We ran r²SCANh on ZnV3O7 (Pnma) (remark: the magnetic order is undecided) and found that its largest atomic moment is 0.72 μB, its magnetisation is 0.26 T and its lead of parallel spins over the best other order is 0.6 meV per magnetic atom.

We ran r2SCAN meta-GGA on the (0001) face of LaZnSn (P6_3/mmc) and found that its surface energy is 1.2 J/m2.

When CsS4 (Pbcm) is calculated with r²SCAN+rVV10, the energy of formation is -0.5 eV/atom.

When LiTiVO4 (P4_322) is calculated with r²SCAN+U, the calculated least direct gap is 1.31 eV.

When MnTi3Se6 (R-3) is calculated with r2SCAN meta-GGA, the largest atomic moment is 4.19 μB, the magnetisation is 0.17 T and the lead of parallel spins over the best other order is 36 meV per magnetic atom.

We ran r2SCAN meta-GGA on CrB-type ScGa and found that its energy of formation is -0.7 eV/atom.

When BaSO4 (Pnma) is calculated with diffusion Monte Carlo on cohesion (with LDA's fixed nodes, against r²SCAN), the correction by diffusion Monte Carlo to the cohesive energy is -0.09 eV per atom.

When GeSbSe (C2/m) is calculated with AFQMC on cohesion (with the RPA's size correction), the cohesive energy by AFQMC is 3.25 eV per atom and the share of the cohesive energy that comes from correlation is 61 %.

We ran r²SCAN+U on ZrVO4 (P2/c) and found that its net moment is 0.0 μB/atom.

We ran r2SCAN meta-GGA on ZrTi2N (Cmmm) and found that its net moment is 0.0 μB/atom.

We ran HSE06 hybrid DFT on V3Si2O8 (P21/c) and found that its largest atomic moment is 2.22 μB, its magnetisation is 0.00 T and its lead of parallel spins over the best other order is -14 meV per magnetic atom.

We ran r2SCAN meta-GGA on cubic perovskite MgSnO3 and found that its energy of formation is -1.7 eV/atom.

When Hf3GeO8 (I-42m) is calculated with r²SCAN+rVV10, the volume is 11 Å³/atom.

We ran r2SCAN meta-GGA on ZrNiAl (P-62m) and found that its bulk modulus is 148 GPa.

When V3Zn (Cmmm) is calculated with DFT (PBEsol), the volume is 13 Å³/atom.

We ran r2SCAN meta-GGA on BeGeN2 (Pna2_1) and found that its net moment is 0.0 μB/atom.